Calculated properties

We ran PBE+D3 on ordered Mg₀.₅Zn₀.₅O in R3m (+2.25% uniaxial strain along [11-20], other dimensions held) and found that its ΔE vs. the undeformed cell is 3.781 meV atom⁻¹ and its stress along the uniaxial loading direction (positive for tension) is 4.281 GPa.

When CdZnS2 in P-4m2 (-2.4% biaxial strain in the (001) plane) is calculated with Stillinger-Weber (force field), the ΔE vs. the undeformed cell is 10.18 meV atom⁻¹ and the average in-plane stress (σ_xx + σ_yy)/2 (tensile > 0) is -3.019 GPa.

When GaAl2N3 in P3m1 (-3% biaxial strain in the (0001) plane, other dimensions held) is calculated with rSCAN, the ΔE vs. the undeformed cell is 34.78 meV atom⁻¹ and the average in-plane stress (σ_xx + σ_yy)/2 (tensile > 0) is -18.31 GPa.

When ZnAl₂O₄ spinel (+2.4% uniaxial strain along [001], other dimensions held) is calculated with PET-OMat-S (machine-learned potential), the ΔE vs. the undeformed cell is 4.799 meV atom⁻¹ and the stress along the uniaxial loading direction (positive for tension) is 6.382 GPa.

When BeZnSeTe in R3m (+3% uniaxial strain along [0001], other dimensions held) is calculated with MACE-MPA-0 (machine-learned potential), the ΔE vs. the undeformed cell is 7.838 meV atom⁻¹ and the stress along the uniaxial loading direction (positive for tension) is 3.497 GPa.

When Janus SnSSe in P3m1 (+3% biaxial strain in the (0001) plane, other dimensions held) is calculated with LDA, the ΔE vs. the undeformed cell is 19.07 meV atom⁻¹ and the average in-plane stress (σ_xx + σ_yy)/2 (tensile > 0) is 4.129 GPa.

We ran PBEsol on K₄ZnAs₂ in R3̄m (+2% biaxial strain in the (0001) plane, other dimensions held) and found that its ΔE vs. the undeformed cell is 3.109 meV atom⁻¹ and its average in-plane stress (σ_xx + σ_yy)/2 (tensile > 0) is 0.718 GPa.

We ran SevenNet-l3i5 (machine-learned potential) on NaInSe₂ in R3̄m (-2.4% biaxial strain in the (0001) plane) and found that its ΔE vs. the undeformed cell is 8.352 meV atom⁻¹ and its average in-plane stress (σ_xx + σ_yy)/2 (tensile > 0) is -2.321 GPa.